low-density amorphous InGaZnO4 (5.53 g/cm³), H atom (neighbours In at 1.99 Å (which has 4 O), In at 2.00 Å (5 O); nearest O at 2.48 and 2.65 Å) at interstitial H (charge -1; as H on metal; nearest metals In at 2.0 Å, In at 2.0 Å, Zn at 2.4 Å, Zn at 2.9 Å and In at 3.1 Å) by r2SCAN (remark: such values missed their lab check, which had only other elements; a learned potential made the glass; usually not the lowest form at this charge) → C_Q(²H) 0.028 MHz, quadrupolar asymmetry 0.86
amorphous In-Ga-Zn oxide (In:Ga:Zn = 4:2:3), H atom (neighbours Ga at 1.64 Å (which has 3 O), In at 1.92 Å (5 O); nearest O at 2.66 and 2.77 Å) at an O vacancy holding one H (charge +1; as H on metal; the missing O was bonded to 2 In and 1 Ga; nearest metals Ga at 1.6 Å, In at 2.1 Å, In at 2.9 Å, In at 3.1 Å and Ga at 3.2 Å) by r2SCAN (remark: such values missed their lab check, which had only other elements; a learned potential made the glass) → C_Q(²H) 0.076 MHz, quadrupolar asymmetry 0.20
amorphous In-Ga-Zn oxide (In:Ga:Zn = 1:3:2), H atom (neighbours Ga at 1.70 Å (which has 4 O), Zn at 1.85 Å (4 O); nearest O at 2.45 and 2.52 Å) at an O vacancy holding one H (charge -1; as H on metal; the missing O was bonded to 3 Ga and 1 Zn; nearest metals Ga at 2.0 Å, Ga at 2.2 Å, Ga at 2.4 Å, Zn at 2.4 Å and Ga at 3.0 Å) by HSE06 on r2SCAN geometries (remark: such values missed their lab check, which had only other elements; a learned potential made the glass; it may ionize in a larger cell; metals trap two of the electrons, and in HSE06 such forms are almost never as stable as charge +1; includes a lasting rearrangement of the glass) → C_Q(²H) 0.041 MHz, quadrupolar asymmetry 0.80
amorphous InGaZnO_x (In/Ga/Zn molar ratio 2/3/1), H atom (of a hydroxyl; nearest O at 0.985 and 1.66 Å; its O has Zn at 2.02 Å (which has 5 O), In at 2.29 Å (5 O), In at 2.34 Å (4 O)) at interstitial H (charge -1; as a hydroxyl; nearest metals Zn at 2.4 Å, In at 2.5 Å, In at 2.5 Å, In at 2.6 Å and In at 2.9 Å) by r2SCAN (remark: such values missed their lab check, which had only other elements; a learned potential made the glass; metals trap two of the electrons, and in HSE06 such forms are almost never as stable as charge +1; includes a lasting rearrangement of the glass) → C_Q(²H) 0.221 MHz, quadrupolar asymmetry 0.01